Simulation summary

- NaSr4Nb3O12 [R-3]: r2SCAN meta-GGA density 5.23 g/cm³, decomposition energy (negative if stable) -4 meV atom⁻¹, energy of cohesion 6.19 eV/atom